Simulation summary

1. InSbO4 (indium antimonate) (space group P-4m2, #115): MACE-MPA-0 (machine-learned potential) energy of formation -1.46 eV per atom
2. LiW3S6 (space group P-3m1, #164): PET-OMat-S (machine-learned potential) (remark: doubtful: it includes the strain energy of another functional's geometry) energy of formation -0.59 eV per atom
3. CsVF4 (space group Pmmn, #59): PBE+U energy of formation -3.23 eV per atom
4. CoFe (space group Cmmm, #65): PBE (remark: doubtful: it includes the strain energy of another functional's geometry) energy of formation 0.00 eV per atom
5. GaAlP2 (space group P-4m2, #115): PET-OMAD-S (machine-learned potential) energy of formation -0.48 eV per atom
6. TiRu2Al (space group P4/mmm): PBE (remark: doubtful: it includes the strain energy of another functional's geometry) energy of formation -0.73 eV per atom
7. Cs2AgAsBr6 (space group P4/mmm): revTPSS (remark: doubtful: it includes the strain energy of another functional's geometry) energy of formation -1.05 eV per atom
8. L12 ZrRh3: SevenNet-0 (machine-learned potential) energy of formation -0.69 eV per atom
9. ScBa2BiO6 (space group P4/mmm): LDA (remark: doubtful: it includes the strain energy of another functional's geometry) energy of formation -2.73 eV per atom
10. Cu2InAlTe4 (space group I-4): SevenNet-l3i5+D3(BJ) (machine-learned potential) energy of formation -0.23 eV per atom
11. Tl2PbSnI6 (space group P4/mmm, #123): r2SCAN+rVV10 energy of formation -0.75 eV per atom
12. HfTi3Si4 (space group Pm, #6), Pm configuration, 30% heteroatomic pairs: r2SCAN energy of formation -0.80 eV per atom
13. V2SnGe (space group Pmmm): PBE (remark: doubtful: it includes the strain energy of another functional's geometry) energy of formation 0.14 eV per atom
14. LaScAl2O6 (space group R32): r2SCAN energy of formation -3.55 eV per atom
15. Mg3Hg5O8 (space group Pm, #6): PBE energy of formation -1.06 eV per atom
16. YSc3InN5 (space group Cmmm, #65): r2SCAN+rVV10 (remark: doubtful: it includes the strain energy of another functional's geometry) energy of formation -1.73 eV per atom
17. InBSb2 (space group P3m1, #156): PET-OMat-S (machine-learned potential) energy of formation 0.43 eV per atom
18. BiSbS2 (space group P3m1, #156): PBE (remark: doubtful: it includes the strain energy of another functional's geometry) energy of formation -0.24 eV per atom
19. Zr4CdAlC2 (space group P-6m2): MS2 (remark: doubtful: it includes the strain energy of another functional's geometry) energy of formation -0.66 eV per atom
20. hexagonal nickel selenide (space group P63/mmc, #194): PBEsol energy of formation -0.30 eV per atom [experiment: NiSe (phase not stated): formation enthalpy -74.893 kJ/mol]
21. Ta3NbN4 (space group C2/m, #12): PBEsol energy of formation -1.30 eV per atom
22. Li2RhIn (space group F-43m, #216): rev-vdW-DF2 energy of formation -0.29 eV per atom
23. Ir4Ni4Ge3Si5 (space group Pm, #6): RPBE (remark: doubtful: it includes the strain energy of another functional's geometry) energy of formation -0.45 eV per atom
24. In2GaAlSe6 (space group R3, #146): PBE (remark: doubtful: it includes the strain energy of another functional's geometry) energy of formation -0.52 eV per atom
25. VWO5 (space group Amm2, #38): r2SCAN (remark: doubtful: it includes the strain energy of another functional's geometry) energy of formation -2.34 eV per atom
26. MnFe2Pt4Ni5 (space group Pmmm, #47): r2SCAN (remark: doubtful: it includes the strain energy of another functional's geometry) energy of formation -0.31 eV per atom
27. B2NAs (space group P-6m2, #187): rev-vdW-DF2 energy of formation 0.68 eV per atom
28. W2As3 (space group C2/m, #12): SevenNet-l3i5 (machine-learned potential) energy of formation -0.11 eV per atom
29. TmErCo2As2 (space group P63/mmc, #194): PBE energy of formation -0.84 eV per atom
30. Al3Ga2P4As (space group R3m): PET-MAD-S 1.6 (machine-learned potential) energy of formation -0.63 eV per atom
31. PbMgSSe (space group P63mc): rev-vdW-DF2 energy of formation -0.92 eV per atom
32. Ge2NF (space group Pmn21, #31): rev-vdW-DF2 energy of formation -0.71 eV per atom